Calculated properties

* ZrOS (space group F-43m): MACE-MPA-0 (machine-learned potential) (remark: without LO-TO splitting) highest Γ-point phonon frequency 368 cm-1